Compound & Symmetry & Case & Method & Remark & Result \\
\hline
α-quartz SiO2 & - & carbon substituting for silicon complexed with interstitial sodium & PBE0 & the host may rearrange around C_Si–Na_i(-1); C_Si–Na_i can rearrange into a lower defect & trap level Et − Ev (-/0) 6.50 eV \\
Pb4ZrTi3O12 & I4mm & oxygen vacancy, Wyckoff position 4b at (0, 0.5, 0.07), most favourable chemical potential limit for the defect & r²SCAN with HSE06 band edges & - & defect formation energy of the +2 charge state for EF at the valence band edge -2.60 eV; defect formation energy of the 0 charge state for EF at the valence band edge 2.95 eV \\